Formula	Space group	Functional	Remark	Result
Ni4Al	I4/m	DFT (r2SCAN)	-	⟨μ_spin(Ni)⟩ including induced moments 0.38 μ_B
rubidium silver strontium fluoride (Rb3Ag2SrF9)	C2/m	hybrid DFT (HSE06)	-	maximum absolute local magnetic moment on Ag (atomic-sphere integration) 0.63 μ_B; maximum absolute local magnetic moment on F (atomic-sphere integration) 0.11 μ_B
SrCaSn2	P4/mmm	DFT (r2SCAN)	-	maximum ρλ over the transport axes 55.2 ×10⁻¹⁶ Ω m²
SrGe2O5	Cmce	DFT (r2SCAN)	-	B/G 1.86; longitudinal speed of sound 6.11 km s⁻¹; v_t 3.42 km s⁻¹; average sound speed v_avg 3.81 km s⁻¹; Debye temperature T_D 503 K; minimum lattice thermal conductivity 1.4 W m-1 K-1
Au5In6	C2/m	DFT (r2SCAN)	-	interband part of Im ε(ω) at a photon energy of 3 eV 6.1; interband part of Im ε(ω) at a photon energy of 5 eV 2.9
LaMgZn2Al intermetallic	I-4m2	DFT (r2SCAN)	metallic, and in good metals electrons carry most of the heat	B/G 1.45; longitudinal speed of sound 5.03 km s⁻¹; v_t 3.02 km s⁻¹; average sound speed v_avg 3.34 km s⁻¹; Debye temperature T_D 359 K; minimum lattice thermal conductivity 0.80 W m-1 K-1
ZnF2·2H2O	C2/m	r2SCAN+rVV10	-	Zn 3d orbital occupancy per atom 10; centroid of the occupied Zn 3d PDOS (E_VBM = 0) -2.90 eV; O 2p orbital occupancy per atom 5.1; centroid of the occupied O 2p PDOS (E_VBM = 0) -3.37 eV; H 1s orbital occupancy per atom 0.3; centroid of the occupied H 1s PDOS (E_VBM = 0) -6.54 eV
CdNiGe2O6	C2/c	r2SCAN+U	-	energy separation to the next valence band of the same spin 0.00 eV
rubidium indium sulfide (RbInS2)	I4/mcm	r2SCAN+rVV10	-	energy above the hull (EAH) 24 meV/atom; E_coh 3.56 eV/atom; calculated density 4.10 g cm⁻³
AuSn	Fm-3m	DFT (r2SCAN)	-	L* (CIELAB colour) 93; a* value -3; yellowness (b*) -2; chroma C* 3
Ni2RhPt3 intermetallic	Cmmm	DFT (r2SCAN)	-	magnetic moment per atom 0.68 μB per atom
LaYCo2O6	Pmc21	r2SCAN+U	-	EFG tensor eigenvalue V_zz for La -10.9 ×10²¹ V/m²; η of the EFG at La 0.96; unsigned quadrupole coupling constant (QCC) of La 54.5 MHz; frequency of the uppermost La NQR line 10.5 MHz; EFG tensor eigenvalue V_zz for Y -6.09 ×10²¹ V/m²; η of the EFG at Y 0.50